First-principles data

Calculations on cubic TaNiSi [#216] (at 5 GPa) with LAK yield a density of states N(E) averaged over approximately E_F ± 0.2 eV of 0.645 states/eV per atom and an average v_F of 4.138 10⁵ m/s.

Calculations on YPt5Te [P4/mmm] with LDA yield a density of states N(E) averaged over approximately E_F ± 0.2 eV of 0.453 states/eV per atom.

With SCAN+rVV10, we obtain for hexagonal Hf3IrAl3Si2 [#189] a density of states N(E) averaged over approximately E_F ± 0.2 eV of 0.608 states/eV per atom.

With LDA, we obtain for hexagonal BaNi2Cu3 [#191] a density of states N(E) averaged over approximately E_F ± 0.2 eV of 0.422 states/eV per atom.

Calculations on orthorhombic FeRhCu4 [#38] with HISS yield a density of states N(E) averaged over approximately E_F ± 0.2 eV of 0.304 states/eV per atom, a spin polarization P close to the Fermi level of -8.80 % and a highest spin magnetic moment among all atomic sites of 3.514 μ_B.

With BEEF-vdW, we obtain for trigonal Cd4Bi [#164] (in the In4Bi lattice) a density of states N(E) averaged over approximately E_F ± 0.2 eV of 0.507 states/eV per atom.

With PBEsol+SOC, we obtain for hexagonal TiAgAl [#194] (in the TiPdAl lattice) a density of states N(E) averaged over approximately E_F ± 0.2 eV of 0.824 states/eV per atom.

Calculations on trigonal InSnSb [#156] (uniaxial strain ∥ [0001]: -1.5%) with PBEsol yield a density of states N(E) averaged over approximately E_F ± 0.2 eV of 0.410 states/eV per atom.

With PBEsol, we obtain for rhombohedral VB2 [#166] (uniaxial strain ∥ [0001]: -1.6%) a density of states N(E) averaged over approximately E_F ± 0.2 eV of 0.184 states/eV per atom, a strain energy E_s of 4.118 meV/atom and a uniaxial stress (+ tensile, − compressive) of -10.16 GPa.

With BLYP, we obtain for orthorhombic LaRu2RhB2 [#65] (in the YRu2RhB2 lattice) a density of states N(E) averaged over approximately E_F ± 0.2 eV of 0.504 states/eV per atom.

With r2SCAN, we obtain for tetragonal NbAl2Mn3 [#123] a density of states N(E) averaged over approximately E_F ± 0.2 eV of 0.538 states/eV per atom, a spin polarization P close to the Fermi level of -18.86 % and a highest spin magnetic moment among all atomic sites of 3.598 μ_B.

Calculations on tetragonal Ru2Cu [#139] with HSE06 yield a density of states N(E) averaged over approximately E_F ± 0.2 eV of 0.508 states/eV per atom and an average v_F of 6.511 10⁵ m/s.